K3Cr(CN)6 (P21/c): theory against experiment

Density: calculated: r²SCAN 1.77 g/cm³ | lab: 1.71 g/cm³